Computed values

Calculations on bilayer α-In₂Se₃ with AcBbA BcCaB stacking (tetrahedral sides facing each other) (stacking listed bottom to top, anions in uppercase, symmetric dual-gate doping, electronic temperature 300 K, fixed atomic positions) with DFT-LDA (remark: not checked against measurements) yield a fraction of the 2DEG in layer 1 from the bottom at sheet density ns = 0.3×10¹³ cm⁻² of 0.48, a fraction of the 2DEG in layer 2 from the bottom at sheet density ns = 0.3×10¹³ cm⁻² of 0.52, a fraction of the 2DEG in layer 1 from the bottom at sheet density ns = 1×10¹³ cm⁻² of 0.48, a fraction of the 2DEG in layer 2 from the bottom at sheet density ns = 1×10¹³ cm⁻² of 0.52, a fraction of the 2DEG in layer 1 from the bottom at sheet density ns = 3×10¹³ cm⁻² of 0.49 and a fraction of the 2DEG in layer 2 from the bottom at sheet density ns = 3×10¹³ cm⁻² of 0.51.